Within PBEsol on r2SCAN geometries, Pt on W's site in amorphous W50Si20N30 (mean over sites) (remark: not checked against measurements; a learned potential made the glass; sites were chosen for an easy hop of the host's atom) is found to have a barrier to hop into a neighbouring W vacancy of 0.49 eV.

Within r2SCAN meta-GGA, Au at an W site in a-WSi₂ (mean over sites) (remark: not checked against measurements; a learned potential made the glass; sites were chosen for an easy hop of the host's atom) is found to have a barrier to hop into a neighbouring W vacancy of 0.91 eV.